DFT results

DFT-r2SCAN gives PtCuAl in P4/nmm, #129 a net moment of 0.00 μB per atom.